crystal; symmetry; case; functional; remark; result
bixbyite In2O3; -; In-vacancy-assisted migration of In-site Fe, path: the lowest for long-range travel, charge -3; DFT (PBEsol); "a rival form or path lies close; the supercell may bias an open shell's anisotropy; not checked against measurements"; "lowest principal value of the saddle's elastic dipole less the ground state's orientation average (positive if it expands the crystal) -7.2 eV; middle principal value of the saddle's elastic dipole less the ground state's orientation average (positive if it expands the crystal) 2.0 eV; highest principal value of the saddle's elastic dipole less the ground state's orientation average (positive if it expands the crystal) 4.1 eV"
gaseous SnCp(OH); -; name: (cyclopentadienyl)(hydroxo)tin; ωB97X-D3(BJ); -; "shortest Sn-C distance (center to ligand) 2.414 Å; longest Sn-C distance (center to ligand) 3.069 Å; Sn-O distance 2.007 Å; Cp-Sn-O angle 114 degrees"
a-SiO2 (4.1 OH/nm²); -; "HfCl4 adsorbed on a full inhibitor layer of methanesulfonic acid (bound by MeSO3H + OH* → CH3SO3* + H2O; 3.4 per nm²), less one molecule per cell,, 1.45 nm² cell"; ωB97M-V//r2SCAN+rVV10; "not checked against measurements; one patch of a glass that a learned potential made; the slab has a lower form"; molecular adsorption energy (negative if bound) -1.41 eV
reaction of HF with YCl2(H2O)–OY(OH)2(H2O) (model compound for Y2O3) that cleaves the Y–O linkage in aqueous solution; -; 3 further explicit waters, etchant at 1 mol/L, a path on which the metal first binds the new group; ωB97M-V/SMD//B3LYP-D4; "this method missed its lab check; includes the metal's uptake of water; the metal may hold too few waters; forms with a further bridge, which can be much lower, were left out"; electronic energy of the product complex relative to the separated reactants -166.4 kJ/mol
the gas-phase reaction GaH2Et → GaHEt + H; -; -; a collision-limit estimate on PBE0-D3(BJ); not checked against measurements; "log10 of an upper bound on the high-pressure rate constant in s⁻¹ (200 °C) -18.9; log10 of an upper bound on the high-pressure rate constant in s⁻¹ (300 °C) -12.6; log10 of an upper bound on the high-pressure rate constant in s⁻¹ (400 °C) -8.3"
gas-phase reaction Mo(cyclo[CH2CHCHCHCHCHCH])(CO)2 + B(OH)(OSiH3)2 → MoH(cyclo[CH2CHCHCHCHCHCH])(OB(OSiH3)2)(CO)2; -; "second reactant: a molecular model of boron's hydroxyl; surface modeled: silica"; ωB97X-D3(BJ); -; Hirshfeld charge on the Mo in the product 0.43 e
Cl at the Ir(111)/bcc Ta(110) coincidence interface; -; one solute atom per 0.77 nm², matched at 6:5 surface cells, rotated by 19.5°, Ta strained by 0.8% and -1.3%; RPBE; "the same calculation in r2SCAN missed its lab check; an idealized interface, with no sites tried inside the Ta; the conductor would break within itself first"; Rice-Wang change in the work of separation per solute atom (negative if embrittling) (solute on the Ta fracture surface) -5.77 eV
clean W(110) surface; -; CF3COOH adsorbed, 1.13 nm² cell; RPBE//r2SCAN+rVV10; not checked against measurements; molecular adsorption energy (negative if bound) -0.88 eV
C; Fd-3m; interstitial C next to interstitial C, charge +1, C2h symmetry, atom: the other of the defect's two C, with 3 C as neighbours; r2SCAN meta-GGA; the defect has a further local mode, which wasn't calculated; "single-atom (Einstein) wavenumber (stiffest axis, with all other atoms held) 1616 cm-1; single-atom (Einstein) wavenumber (middle axis, with all other atoms held) 1356 cm-1; single-atom (Einstein) wavenumber (softest axis, with all other atoms held) 652 cm-1"
amorphous mixed oxide of indium, gallium and zinc in the atomic proportions 2:1:2; -; "Zn atom (bonded to 4 O; 3.64 Å from the defect) at interstitial H (charge -1; as H on metal; nearest metals Zn at 1.6 Å, In at 2.0 Å, Zn at 2.8 Å, Zn at 3.5 Å and Zn at 3.6 Å)"; r2SCAN meta-GGA; "such values missed their lab check; a learned potential made the glass; usually not the lowest form at this charge"; "quadrupole coupling C_Q of ⁶⁷Zn 32.6 MHz; field-gradient asymmetry η 0.43"
MoOCl4···cyclo[OSiH2OSiH2OSiH2OSiH2] reactant complex leading to MoO(OSiH2OSiH2OSiH2OSiH2Cl)Cl3 in the gas phase; -; "singlet; second reactant: a molecular model of a siloxane ring of four Si; surface modeled: silica"; PW6B95-D3(BJ)//ωB97X-D3(BJ); not checked against measurements; enthalpy at 298 K relative to the separated reactants -47.1 kJ/mol
gaseous MoCl3(OiPr)⁺; -; cation of: trichloro(isopropoxo)molybdenum; ωB97M-V//ωB97X-D3(BJ); -; ground-state spin multiplicity 2
β-Si3N4(0001) with 6.0 NH2 and 6.0 NH per nm²; -; "surface N atom (bonded to 2 H and Si, and to Mg of the adsorbate; level with the adsorbate-free surface's top heavy atom; one of 2 alike) beside the adsorbed product of the step N-H* + MgCp2 → N-Mg(C5H5)* + CpH, coverage 0.67 per nm²"; r2SCAN on r2SCAN+rVV10 geometries; the product may have lower forms; "Bader charge of N (ground state) -1.67 e; Bader charge of N (with the core hole, counting its charge) -1.46 e; range of the initial-state N 1s shifts over the like atoms (highest less lowest) 0.16 eV"
Gd-doped wurtzite GaN with Gd on 16.7% of cation sites; -; (0001) film at +2% biaxial strain, one quasi-random Ga40Gd8N48 cell, single domain; r2SCAN+rVV10; -; "clamped-ion piezoelectric constant e33 -0.79 C/m²; internal-strain part of the piezoelectric constant e33 2.37 C/m²; clamped-ion elastic constant C33 369 GPa"
free pair of neutral scandium and selenium atoms; -; lowest electronic state found, head-on collision, by centre-of-mass energy; scalar-relativistic CCSD(T); not checked against measurements; "distance of closest approach (at 1 eV) 1.762 Å; distance of closest approach (at 3 eV) 1.696 Å; distance of closest approach (at 10 eV) 1.547 Å; distance of closest approach (at 30 eV) 1.323 Å; distance of closest approach (at 100 eV) 1.037 Å; distance of closest approach (at 300 eV) 0.782 Å"
aqueous cleavage of the Si-O bond of Si(OH)2-O in the ring Si(OH)2O(SiH2O)3 (a cluster model of SiO2) by OH⁻; -; 3 further explicit waters, etchant at 1 mol/L, associative path; ωB97M-V/SMD//B3LYP-D4; "this method missed its lab check; the change with temperature is unreliable"; "Gibbs energy barrier at 80 °C (largest rise from the reactants or any minimum reached first) 67.1 kJ/mol; log10 of the Eyring rate per bond in s⁻¹ (80 °C, 1 mol/L of etchant) 2.9"
SiHCH3/t-WSi2(112) (Si-terminated); -; -; rev-vdW-DF2; -; "shortest bond from adsorbate Si to surface Si 2.28 Å; shortest bond from adsorbate Si to surface W 2.62 Å; C-H bond length within the adsorbate 1.10 Å; C-Si bond length within the adsorbate 1.88 Å; Si-H bond length within the adsorbate 1.50 Å"
antipolar Pbca-Hf0.5Zr0.5O2 with 6.25% of the host cations replaced by lanthanum and 1.56% of the oxygen sites left vacant to compensate; -; clamped to the polar phase's (111) plane at 0% biaxial strain, in its own lowest orientation, one quasi-random Hf15Zr15La2O63 cell; r2SCAN+rVV10; not checked against measurements; theoretical band gap (counting any defect levels) 4.09 eV
aqueous reaction of OH⁻ and N(CH3)4⁺ with SiF3-N(SiH3)2 (a model cluster for Si3N4) that breaks the Si–N bond; -; 3 further explicit waters, etchant at 1 mol/L, its parts already together, associative path; ωB97M-V/C-PCM//B3LYP-D4; "this method missed its lab check; the change with temperature is unreliable; ωB97M-V's Si-N barriers are far below those from measured etch rates"; log10 of the Eyring rate per bond in s⁻¹ (80 °C, 1 mol/L of preassociated etchant) -0.3
orthorhombic GeSe; -; substitutional H on the Se site; HSE06 hybrid DFT; this method missed its lab check; "highest stable charge 1 e; lowest stable charge -1 e"
indium zinc oxide (amorphous, 1 In per 3 Zn); -; "In atom (neighbours O at 2.10, 2.16, 2.20, 2.21, 2.35 and 2.52 Å; nearest metal Zn at 3.12 Å; 4.36 Å from the defect) at an O vacancy (charge +1; the missing O was bonded to 1 In and 3 Zn; nearest metals Zn at 1.9 Å, Zn at 2.0 Å, Zn at 2.4 Å, In at 2.6 Å and Zn at 3.1 Å)"; LAK on r2SCAN geometries; "a learned potential made the glass; it may ionize in a larger cell; this form is never the stable one in HSE06"; "net s spin on the atom (in its PAW sphere) 0.003 electrons; net p spin on the atom (in its PAW sphere) 0.000 electrons; net d spin on the atom (in its PAW sphere) 0.000 electrons"
thermal ALD of Ir on Ir(111) from Ir(Me-amd)(CO)2, then chd; -; doses: 10 Pa for 2 s then 100 Pa for 10 s, with 5 s purges, Me-amd: N,N'-dimethylacetamidinate, chd: 1,3-cyclohexadiene; a mean-field microkinetic model on optB88-vdW//rev-vdW-DF2 (worse than guessing on published processes); "this model missed its lab check; the model has no sink for the precursor's carbon, so any that stays limits growth; unlimited, CVD-like growth from an endless supply of gas, with solid C favoured"; "net Ir growth per cycle (200 °C) 0.66 atoms/nm²; net Ir growth per cycle (300 °C) 2.4 atoms/nm²; net Ir growth per cycle (400 °C) 7.1 atoms/nm²"
titanium-doped ZrO2 in the polar Pca2_1 phase, Ti on 6.25% of cation sites; -; (001) film at +2% biaxial strain, one quasi-random Zr30Ti2O64 cell; r2SCAN+rVV10; not checked against measurements; "lattice constant a 5.370 Å; lattice constant b 5.141 Å; lattice constant c 5.020 Å"
anatase-phase TiO2 with 1 Al substituted for Ti and 1 H inserted interstitially in a cell of 8 formula units; -; lowest arrangement found, stress-free; DFT-LDA; "the same calculation in r2SCAN+rVV10 missed its lab check; these methods wrongly put other TiO2 phases below rutile"; energy relative to the rutile phase -3.0 meV per formula unit